a-InGaZnO (In:Ga:Zn = 4:1:1), In atom (bonded to 5 O; 2.14 Å from the defect) at an O vacancy with one H 3.5 Å away (charge -1; as H on metal; the missing O was bonded to 2 In and 1 Ga; the metals nearest to the vacant site are In at 1.7 Å, In at 1.8 Å, In at 2.1 Å, In at 3.0 Å and In at 3.6 Å) by HSE06 on r2SCAN geometries (remark: such values missed their lab check, which had only other elements; a learned potential made the glass; it may ionize in a larger cell; metals trap two of the electrons, and in HSE06 such forms are almost never as stable as charge +1) -> quadrupole coupling C_Q of ¹¹⁵In -209 MHz
amorphous ternary oxide containing indium and zinc in a mole ratio of 1 to 1, O atom (bonded to 2 In and 2 Zn; to 1 In and 3 Zn without the defect; 2.54 Å from the defect) at interstitial H (charge -1; as a hydroxyl; nearest metals Zn at 2.3 Å, In at 2.5 Å, Zn at 2.5 Å, Zn at 2.7 Å and In at 3.0 Å) by LAK on r2SCAN geometries (remark: such values missed their lab check; a learned potential made the glass; it may ionize in a larger cell; metals trap two of the electrons, and in HSE06 such forms are almost never as stable as charge +1; includes a lasting rearrangement of the glass) -> quadrupole coupling C_Q of ¹⁷O 2.09 MHz
a-InGaZnO (In:Ga:Zn = 10:1:1), In atom (with a share of the trapped electrons; neighbours O at 2.06, 2.21, 2.22, 2.24 and 2.29 Å; nearest metal In at 3.03 Å; 2.75 Å from the defect) at interstitial H (charge -1; as a hydroxyl; nearest metals Zn at 2.5 Å, In at 2.6 Å, In at 2.8 Å, In at 2.9 Å and In at 3.3 Å) by LAK on r2SCAN geometries (remark: such values missed their lab check, which had only other elements; a learned potential made the glass; it may ionize in a larger cell; metals trap two of the electrons, and in HSE06 such forms are almost never as stable as charge +1) -> quadrupole coupling C_Q of ¹¹⁵In 185 MHz, field-gradient asymmetry η 0.76
theta-Al2O3 in C2/m, No. 12, silicon–nitrogen complex (Si_Al–N_O), charge +1, spin 1/2, on the Al site with 4 O at a mean 1.77 Å and the O site with 3 Al at a mean 1.79 Å, about C1 symmetry, nucleus: Si with 3 O at 1.64 to 1.67 Å and 1 N at 1.72 Å, part of the defect, 1.72 Å from the atom with the most spin by HSE06 (remark: the isotropic part lacks core polarization) -> isotropic ²⁹Si hyperfine coupling a 36.6 MHz, axial ²⁹Si hyperfine coupling b (A∥ = a + 2b) 0.56 MHz
beta-Si3N4 (0001) surface bearing 6.0 NH2 and 6.0 NH per nm², etch step (*N)2(*NH)Si(NH2) + HCl(g) + H2O(g) → (*N)2(*NH)SiCl + H2O(g) + NH3(g) (HCl replacing NH2, with H2O as the proton's relay), 1.50 nm^2 surface supercell by RPBE//r2SCAN+rVV10 (remark: not checked against measurements; a proton is already shared or passed in the adsorbed state) -> co-adsorption energy of both molecules before reaction (negative if bound) -0.98 eV
Sb_6 on TiN(111):F, with F in all sites of the next N layer, most stable configuration found, no reaction with the surface by r2SCAN+rVV10 (remark: this method missed its lab check; rests on an intact structure that is metastable against reacting with the surface; an idealized termination) -> binding energy per atom against isolated adatoms (positive if bound) 2.18 eV, energy to detach one atom as an isolated adatom 2.66 eV
polar orthorhombic (Pca21) HfO2 with Ba on 3.12% of the cation sites and W on 3.12% of the cation sites, stress-free, one quasi-random Hf30BaWO64 cell, uniform polarization reversal with oxygen crossing the cation planes, through Pbcm by r2SCAN+rVV10 (remark: this method missed its lab check; real films switch at far lower fields) -> intrinsic coercive field from the path's steepest slope (forward) 17.3 MV/cm, intrinsic coercive field from the path's steepest slope (backward) 19.3 MV/cm
amorphous In-Ga-Zn oxide (In:Ga:Zn = 2:1:2), O atom (bonded to 1 In, 1 Ga and 2 Zn; 3.53 Å from the defect) at interstitial H (charge +1; as a hydroxyl; nearest metals Zn at 2.4 Å, Zn at 2.4 Å, In at 2.5 Å, In at 2.6 Å and Ga at 2.7 Å) by LAK on r2SCAN geometries (remark: such values missed their lab check; a learned potential made the glass) -> quadrupole coupling C_Q of ¹⁷O -1.19 MHz
wurtzite ZnO in P63mc, Pb on Zn's site, net spin 1 μB at charge +1 and 0 μB at charge 0 by HISS (remark: such values missed their lab check) -> emission width at 0 K (electron capture at charge +1) 0.47 eV, emission width at 0 K (hole capture at charge 0) 0.48 eV
ferroelectric LiNbO3 in R3c, Pt on Nb's site by r2SCAN -> distance from the Pt atom to its nearest neighbour, O (charge -2) 2.02 Å, displacement of the Pt atom from the lattice site (charge -2) 0.16 Å
cubic Rh-Al compound RhAl in Pm-3m, No. 221, tensile loading in the [111] direction, uniaxial stress state by RPBE -> true tensile stress (at 15% tensile strain) 17.9 GPa
hexagonal TaN (tantalum nitride) in P-62m, No. 189, Ir impurity, chemical potentials bounded by the elemental phases or spontaneous vacancy formation, competing compounds not considered by optB86b-vdW on r2SCAN geometries (remark: the same calculation in r2SCAN missed its lab check; may not be converged with the cell's size; this route is in doubt) -> equilibrium activation energy of diffusion by Ta vacancies, from its most stable site (Ta-rich) 6.30 eV, equilibrium activation energy of diffusion by Ta vacancies, from its most stable site (N-rich) 3.62 eV
amorphous ternary oxide containing gallium and zinc in a mole ratio of 1 to 1, O atom (of a hydroxyl; neighbours Ga at 1.86 Å (which has 4 O), Zn at 1.95 Å (4 O); H at 0.973 Å; 0.97 Å from the defect) at interstitial H (charge +1; as a hydroxyl; nearest metals Ga at 2.4 Å, Zn at 2.6 Å, Zn at 2.9 Å, Ga at 3.2 Å and Zn at 3.2 Å) by LAK ΔSCF on r2SCAN geometries (remark: a learned potential made the glass; includes a lasting rearrangement of the glass; without the cell's charged background, about 0.2 eV higher per unit of positive charge) -> core-level O 1s binding-energy shift (relative to its element's mean in the defect-free film) 1.92 eV
Al(CH3)ClI adsorbed on Al/Cu-terminated θ-CuAl2(101) by RPBE//rev-vdW-DF2 (remark: the same calculation in rev-vdW-DF2 missed its lab check) -> adsorption energy (negative if bound) -0.70 eV, formation energy (against Al(s), CH4(g), HCl(g), HI(g) and H2(g)) -2.02 eV
a shorted capacitor of wurtzite Zn0.67Mg0.33O (0001) between B-ended ZrB2(0001) electrodes, 8 cation planes thick, ordered alloy with zigzag chains of the rarer cation, AlB2-type ZrB2 strained to fit the film, abrupt single-domain model by r2SCAN+rVV10 (remark: the same calculation in HSE06 missed its lab check; carriers spilled into the film in r2SCAN+rVV10, so barriers and fields reflect a pinned band edge, not the interface) -> electron barrier (interface that the polarization points away from) -1.22 eV, electron barrier (interface that the polarization points toward) 1.11 eV, hole barrier (interface that the polarization points away from) 3.33 eV, hole barrier (interface that the polarization points toward) 1.00 eV
bare GaAs(110), C atom (bonded to 3 F and C; C-F 1.34 to 1.35 Å, C-C 1.53 Å) of intact adsorbed hexafluoroacetylacetone (enol), coverage 0.74 per nm² by HSE06 ΔSCF on r2SCAN+rVV10 geometries (remark: its lab check passed, but had no case like this) -> core-level C 1s binding energy (from the vacuum level of the adsorbate-free surface, calibrated to one measured line) 296.81 eV
Pd at the Mo(110)/TiN(111) coincidence interface with N-terminated TiN, area per solute 0.98 nm², supercell with 14:13 surface cells, rotation angle 0.8°, in-plane strains in TiN of 0.2% and -2.7% by PBEsol (remark: the same calculation in r2SCAN missed its lab check; an idealized interface, with no sites tried inside the TiN; the fracture surfaces are metastable) -> Rice-Wang change in the work of separation per solute atom (negative if embrittling) (solute on the Mo fracture surface) -1.01 eV
bixbyite In2O3 in Ia-3, Mg on In's site next to a vacancy of In, on the In site with 6 O neighbours at a mean 2.18 Å and the In site with 6 O neighbours at a mean 2.19 Å, net spin 4 μB at charge +2 and 3 μB at charge +1 by DD-r2SCAN (remark: the same atoms are lower as another defect; the host also self-traps holes; such barriers missed their lab check, and real ones can be far lower) -> classical capture barrier from the configuration-coordinate curves (hole capture at charge +1) 0.00 eV, Marcus capture barrier (hole capture at charge +1) 0.00 eV
reaction NiCl2* → NiCl* + Cl* on Ni-terminated δ-Ni2Si(100) (axes b < a < c) precovered with 7.6 CH3 per nm², cell cross-section 1.05 nm^2 by RPBE//rev-vdW-DF2 (remark: the surface itself rearranges; the layer rearranges into a higher form than its reference, and a lower one may exist; the saddle has no imaginary mode on a rigid slab; the search may have missed a lower arrangement of the layer) -> reverse activation barrier from the separately adsorbed products 0.85 eV
Ge, manganese substitutional, at the measured lattice, charge -1, spin 2, about Cs symmetry, nucleus: Ge with 3 Ge at 2.43 to 2.44 Å and 1 Mn at 2.46 Å, 2.46 Å from the atom with the most spin by PBEsol on HSE06 geometries -> net spin on the atom (in its Voronoi cell) 0.014 electrons
the reaction Mo((CH3)3CN)2(N(CH3)2)2* → Mo((CH3)3CN)2(N(CH3)2)* + N(CH3)2* on Si-terminated tetragonal MoSi2(112) precovered with 4.8 CH3 per nm², 1.65 nm² cell by rev-vdW-DF2 (remark: this method missed its lab check on clean surfaces' barriers; the surface itself rearranges; the layer rearranges into a higher form than its reference, and a lower one may exist; the clean surface was searched harder than the layer; it binds differently on the clean surface) -> energy of the transition state less that on the clean surface, both relative to the gas 4.02 eV
3C-SiC, vacancy–aluminum complex (V_Si–Al_Si), in the energetically most favorable arrangement on its migration route by r2SCAN (remark: the pair may not be bound; not checked against measurements) -> lowest principal value of the elastic dipole (positive if it expands the crystal) (charge -1, Fermi level at the valence band top) -18.0 eV, middle principal value of the elastic dipole (positive if it expands the crystal) (charge -1, Fermi level at the valence band top) -17.7 eV, highest principal value of the elastic dipole (positive if it expands the crystal) (charge -1, Fermi level at the valence band top) 11.5 eV
hydrogen-passivated germanium (001) surface with 2×1 periodicity, reaction SnCl4(g) + H* → SnCl3* + HCl(g) (exchange with a surface group; the two bonds swap partners) at a surface Sn atom next to Ge, periodic surface cell, 2.56 nm² by r2SCAN+rVV10 -> length of the new Sn-Sn bond in the product 2.80 Å
interstitial H near the interface of SiO2 on relaxed Si0.25Ge0.75(001), 0.6 Å into the Si0.25Ge0.75 from interface 2, bonded to 2 Si at charge +1, bonded to 1 Si at charge -1 by r2SCAN (remark: one site in one model; its rebonding leaves an atom further out short of a bond; the same calculation in HSE06 missed its lab check) -> transition level above valence band of Si0.25Ge0.75 (+1/-1) 0.06 eV